Simulation summary

Cs2PuCl6 (dicesium hexachloroplutonate) (P-3m1, no. 164)
functional: r²SCAN+rVV10
mean electron mass: 36.00 electron masses

Ti2TaMn2 (Cmcm)
functional: DFT-r2SCAN
site moments (Ta): -0.09 μB

TlPuVO6 (C2, no. 5)
functional: r²SCAN+U
electrons per atom (filled shells, Pu 5f): 4.8
band centre from the valence band top (filled shells, Pu 5f): -1.90 eV
electrons per atom (filled shells, V 3d): 2.9
band centre from the valence band top (filled shells, V 3d): -3.13 eV
electrons per atom (filled shells, O 2p): 4.5
band centre from the valence band top (filled shells, O 2p): -2.47 eV

HfTiMn (Amm2)
functional: DFT-r2SCAN
energy of formation: -0.1 eV per atom

Gd2Ru2O7 (gadolinium ruthenate) (Fd-3m, no. 227)
functional: DFT-r2SCAN
net moment: 0.0 μB per atom

Sc3HfRh2 (Pmc21)
functional: DFT-r2SCAN
energy of formation: -0.7 eV per atom

SmOs2B2 (Fddd, no. 70)
functional: DFT-r2SCAN
states at Fermi level with spin-orbit coupling: 0.32 per eV per atom

LaAg(SO4)2 (P-1, no. 2)
functional: GW (G₀W₀@r²SCAN)
computed least direct gap: 7.35 eV
quasiparticle weight at valence top: 0.80
quasiparticle weight at conduction bottom: 0.85
computed band gap with spin-orbit coupling: 7.11 eV
computed least direct gap with spin-orbit coupling: 7.20 eV

Ba2In5Sn3 (Ibam, no. 72)
functional: DFT-r2SCAN
energy of formation: -0.5 eV per atom

Ni13Ga9 (C2/m, no. 12)
functional: DFT-r2SCAN
bulk modulus: 175 GPa

MgIr4Ga3 (R-3m)
functional: DFT-r2SCAN
reflectance (450 nm): 45 %
reflectance (550 nm): 46 %
reflectance (633 nm): 48 %
reflectance (650 nm): 48 %

orthorhombic strontium plumbate (Pnma, no. 62)
functional: r²SCAN shifted to the HSE06 gap
computed onset above band gap: 0.47 eV
onset of direct absorption at 10 per μm: 2.21 eV
direct absorption at 589 nm: 8.5 per μm
efficiency of an ideal solar cell 0.5 μm thick by direct absorption: 18.4 %